compound; symmetry; case; functional; remark; result
Cl⁻ production by DEA to gas-phase MoOClBr with MoOBr as the neutral fragment; -; -; B2GP-PLYP-D3(BJ)//ωB97X-D3(BJ); not checked against measurements; thermochemical threshold energy at 0 K 0.96 eV
Si-terminated tetragonal WSi2(112) surface with one Si atom at 0.5 Å depth replaced by As; -; -; r2SCAN+rVV10 on rescaled rev-vdW-DF2 geometries; the same calculation in rev-vdW-DF2 missed its lab check on pure metals; "substitution energy (As taken from gaseous AsH3 minus 3/2 H2, Si returned to solid Si) -0.95 eV; segregation energy (from the like site 4.4 Å deep, negative if this site is favored) -1.10 eV"
cubic diamond (carbon); -; O–vacancy defect pair (O_C–Vac_C), charge -1, spin 3/2, about Cs symmetry, nucleus: C with 3 C at 1.48 Å, with the most spin; r2SCAN on HSE06 geometries; the ground state is unsure; net spin on the atom (in its Voronoi cell) 0.654 electrons
freestanding 1T-ZrSe2 monolayer with one F adatom; -; -; hybrid DFT (HSE06); "depends on the cell's size; not checked against measurements"; binding energy of the free neutral atom to the sheet (positive if bound) 2.69 eV
SiH3SiH2* on Ru(0001) at an acac precoverage of 1.9 nm⁻²; -; 1.59 nm² cell, acac: acetylacetonate; rev-vdW-DF2; "this method missed its lab check on clean surfaces; an adsorbate has partly split; an adsorbed state may be short-lived; the clean surface's cell may differ in width"; change in adsorption energy from the clean surface (positive if weaker) 0.51 eV
Σ25 (534)[11-2] symmetric tilt grain boundary in fcc Cu; -; -; DFT (r2SCAN); -; shortest Cu-Cu distance 2.35 Å
4H-SiC; P63mc; N on C's site next to O on C's site, 4H polytype, charge 0, spin 1/2, on the hexagonal site of C and the quasi-cubic site of C, about Cs symmetry, nucleus: C with 4 Si at 1.86 to 1.89 Å, 4.46 Å from the atom with the most spin, mean of 2 alike; r2SCAN on HSE06 geometries; "this charge is never the stable one; in a test radical the isotropic part was over 25% off the all-electron value"; "isotropic ¹³C hyperfine coupling a 16.4 MHz; axial ¹³C hyperfine coupling b (A∥ = a + 2b) 0.69 MHz"
bare Co(0001); -; "surface Co atom (bonded to 2 H and 9 Co; 0.1 Å above the adsorbate-free surface's top heavy atom) beside reacted CoCp2 (split into C10H8Co (on Co) and 2 × H (on Co)), coverage 1.19 per nm²"; RPBE ΔSCF on r2SCAN+rVV10 geometries; "its lab check passed, but had no case like this; other products may be lower; about the mean of a spin-split line"; core-level Co 2p3/2 binding-energy shift (relative to the substrate's own line) -0.12 eV
diamond cubic elemental silicon; -; Si vacancy (Vac_Si), net magnetization 1 μB (q = +1), 0 μB (q = 0); DD-r2SCAN; "the spin is unsure; may be wrong, to judge by measurements"; "mass-weighted displacement ΔQ between the charge states (+1/0) 5.37 amu^½ Å; largest displacement of an atom between the charge states (+1/0) 0.39 Å"
orthorhombic ScCd7; #63; at the r2SCAN equilibrium geometry, lattice constants ordered a < c < b; DFT (r2SCAN); -; ballistic conductance per area (across the (111) plane) 0.435 ×10¹⁵ S/m²
non-crystalline In-Ga oxide of metal composition In:Ga = 3:1; -; "O atom (bonded to 2 In and 1 Ga; 3.24 Å from the defect) at an O vacancy (charge +2; the missing O was bonded to 4 In; nearest metals In at 2.4 Å, In at 2.5 Å, In at 2.6 Å, In at 3.1 Å and In at 3.2 Å)"; HSE06 on r2SCAN geometries; "such values missed their lab check; a learned potential made the glass; includes a lasting rearrangement of the glass"; quadrupole coupling C_Q of ¹⁷O 4.51 MHz
In2O3 (amorphous); -; "O atom (of a hydroxyl; neighbours In at 2.18 Å (which has 6 O), In at 2.23 Å (5 O), In at 2.36 Å (6 O); H at 0.984 Å; 0.98 Å from the defect) at interstitial H (charge +1; as a hydroxyl; nearest metals In at 2.5 Å, In at 2.6 Å, In at 2.9 Å, In at 3.1 Å and In at 3.3 Å)"; DFT (r2SCAN); "such values missed their lab check; a learned potential made the glass; the structure isn't a minimum in HSE06"; "quadrupole coupling C_Q of ¹⁷O -5.85 MHz; field-gradient asymmetry η 0.75"
monoclinic (P21/c) HfO2 with Gd on 12.5% of the cation sites and Ta on 12.5% of the cation sites; -; stress-free, one quasi-random Hf24Gd4Ta4O64 cell; r2SCAN+rVV10; not checked against measurements; "shortest edge of the pseudocubic cell 5.112 Å; middle edge of the pseudocubic cell 5.227 Å; longest edge of the pseudocubic cell 5.264 Å"
α-quartz SiO2(0001) after exchange of 7.0 O/nm² for Cl at a Cl:O ratio of 2:1, starting from the bare siloxane termination; -; 1.44 nm² surface cell; r2SCAN+rVV10; a rebuilt layer, which a real surface needn't reach; shift of the vacuum level from the unmodified surface (against the potential deep in the slab) 0.20 eV
gas-phase dissociative electron attachment e⁻ + RuCpCl(CO) → RuCp(CO)⁻ + Cl; -; -; PBE0-D3(BJ)//ωB97X-D3(BJ); not checked against measurements; thermochemical threshold energy at 0 K 2.83 eV
interstitial O in an Ru(0001)-electroded amorphous SiO2 stack with an areal O excess of 1.1 nm⁻²; -; 1.1 Å from the outermost atomic plane of the electrode at interface 2, 10.5×10¹³ cm⁻²; DFT (r2SCAN); "one site in one model; only its sign was checked against measurements"; shift of the electron barrier (positive if the effective work function rises) 0.08 eV
single gas-phase pair of neutral Li and Al atoms; -; most stable electronic state found within the spin-unrestricted approach; scalar-relativistic r2SCAN; -; "net number of unpaired spins (0.25 Å apart) 2; net number of unpaired spins (0.3 Å apart) 2; net number of unpaired spins (0.35 Å apart) 2; net number of unpaired spins (0.4 Å apart) 2; net number of unpaired spins (0.45 Å apart) 2; net number of unpaired spins (0.5 Å apart) 2"
polar orthorhombic (Pca21) HfO2 with Y on 6.25% of the cation sites, compensating vacancies on 1.56% of the O sites and uncompensated vacancies on 1.56% of the O sites; -; stress-free, one quasi-random Hf30Y2O62 cell, uniform polarization reversal through the tetragonal structure; DFT (PBEsol); not checked against measurements; "switching barrier 67.7 meV per formula unit; energy of the reversed state relative to the start, with the dopants left in place 23.9 meV per formula unit; spontaneous polarization (half the charge switched along c) 49.8 μC/cm²"
TiBr4···HN(CH3)2 reactant complex on the gas-phase protonolysis pathway to Ti(N(CH3)2)Br3 + HBr; -; calculated as a singlet; ωB97X-D3(BJ); -; "H-Br distance (bond that the reaction forms) 2.99 Å; H-Br Mayer bond order (bond that the reaction forms) 0.00"
AlN(10-10) surface terminated by one NH2 per top-layer Al and one H per top-layer N; -; "reaction N-H* + N-AlEt2* → (N)2AlEt* + C2H6 (later ligand exchange; following N-H* + AlEt3 → N-AlEt2* + C2H6; the grafted Al is bonded to one N and one NH2 of the surface), 0.93 nm² surface cell"; r2SCAN+rVV10; -; "H-C distance at the transition state (a bond that the reaction forms) 1.39 Å; N-H distance at the transition state (a bond that the reaction breaks) 1.38 Å; Al-C distance at the transition state (a bond that the reaction breaks) 2.23 Å; lower bound on the transition state's imaginary frequency 1247 cm-1"
an isolated pair of neutral As and Sb atoms; -; lowest electronic state found, relative to the separate atoms; scalar-relativistic r2SCAN; not checked against measurements; interaction energy (2.2 Å apart) -3.102 eV
A15 Mo3Ga; Pm-3n; r2SCAN structure; r2SCAN + spin-orbit coupling; -; product ρλ of resistivity and mean free path (constant mean free path) 13.3 ×10⁻¹⁶ Ω m²
dissociative electron attachment to gas-phase C2F5I forming CF3⁻ and CF2I; -; parent molecule: pentafluoroiodoethane; CCSD(T)//ωB97X-D3(BJ); not checked against measurements; thermochemical threshold energy at 0 K 2.14 eV
alpha-quartz germanium oxide; #152; vacancy–H defect pair (Vac_O–H_i), charge 0, spin 1/2, about C1 symmetry, nucleus: O with 2 Ge at 1.73 to 1.78 Å, 3.97 Å from the atom with the most spin; r2SCAN on HSE06 geometries; this charge is never the stable one; "quadrupole coupling eQVzz/h of ¹⁷O -6.66 MHz; net spin on the atom (in its Voronoi cell) 0.063 electrons"
Rh(cyclo[CCHCHCHCH]) adsorbed on Si-terminated MnP-type RhSi(011) (axes b < a < c); -; -; rev-vdW-DF2; -; "net Bader charge on the adsorbate -0.86 e; work function change on adsorption (one adsorbate per 1.58 nm²) -0.42 eV; highest harmonic wavenumber of the adsorbate 3155 cm-1"
cubic ruthenium monosilicide; #221; V_Si–C complex, C adjacent to 1 Si and 4 Ru; DFT (r2SCAN); rough, from a coarse k-mesh; relaxation volume 2.2 Å³
gas-phase dissociation SiF(NMe2)⁺ → Si(NMe2) + F⁺; -; -; ωB97M-V//ωB97X-D3(BJ); not checked against measurements; dissociation energy at 0 K 14.88 eV
beta-gallia; -; Ga-site Mn (Mn_Ga), charge 0, spin 2, on the Ga site with 6 O at a mean 2.00 Å, about C1 symmetry, nucleus: Ga with 6 O at 1.90 to 2.13 Å, 3.06 Å from the atom with the most spin; hybrid DFT (HSE06); -; "quadrupole coupling eQVzz/h of ⁶⁹Ga 11.5 MHz; field-gradient asymmetry η 0.73; net spin on the atom (in its Voronoi cell) 0.003 electrons; net s spin on the atom (in its PAW sphere) 0.002 electrons; net p spin on the atom (in its PAW sphere) 0.001 electrons"
rutile-structured TiO2 with 2 aluminum substituted for titanium and 1 missing oxygen atom per 16 formula units; -; lowest-energy arrangement considered, +2% biaxial epitaxial strain, (101) film, SG P1, axes as in ideal rutile; DFT (PBEsol); "not checked against measurements; the rutile cell can't hold a distortion that may lower it; for one orientation of the dopants"; "lattice constant a 4.631 Å; lattice constant b 4.672 Å; lattice constant c 2.921 Å; volume per formula unit 31.58 Å³; largest deviation of a cell angle from 90° 1.7 degrees"
fcc Ir Σ5 (310)[001] symmetric tilt grain boundary with O segregant; -; interstitial, 1.07 solute atoms/nm²; LAK + Landauer transport; "the same calculation in r2SCAN missed its lab check on pure metals' clean boundaries; may not be converged"; "specific resistance added to the clean boundary's -0.041 fΩ m²; specific resistance 0.779 fΩ m²; mean electron reflection probability 61.1 %; Landauer conductance per area 0.7839 ×10¹⁵ S/m²"
Al(CH2CHCH2)(C2H5)(ads) → Al(C2H5)(ads) + CH2CHCH2(ads) on mixed-terminated (Al/Ni) NiAl(110); -; -; rev-vdW-DF2; this method puts whole depositions too far uphill; reaction energy (each species adsorbed separately) 0.04 eV
(41-51) twin boundary in WC-type MoP; -; -; DFT (r2SCAN); not checked against measurements; "work of separation to the crystal's plain, relaxed faces 2.97 J/m²; work of cleaving the perfect crystal on the boundary's planes 4.89 J/m²"